{"formula": "wurtzite AlN", "sg": "P63mc, hexagonal", "case": "interstitial C (C_i), charge +3, spin 1/2, about C3v symmetry, nucleus: Al with 4 N at 1.86 to 2.01 Å, 2.45 Å from the atom with the most spin, mean of 3 alike", "xc": "HSE06 hybrid DFT", "remark": "this charge is never the stable one; a lower, rearranged state exists; the isotropic part lacks core polarization", "isotropic ²⁷Al hyperfine coupling a [MHz]": 21.2, "axial ²⁷Al hyperfine coupling b (A∥ = a + 2b) [MHz]": -0.71}
{"formula": "corundum (Al2O3)", "case": "oxygen divacancy (VO–VO), charge +1, spin 1/2, about Ci symmetry, nucleus: Al with 4 O at 1.85 to 1.97 Å, 3.27 Å from the atom with the most spin, mean of 2 alike", "xc": "PBEsol on HSE06 geometries", "remark": "the isotropic part lacks core polarization", "isotropic ²⁷Al hyperfine coupling a [MHz]": -38.6, "axial ²⁷Al hyperfine coupling b (A∥ = a + 2b) [MHz]": 9.32}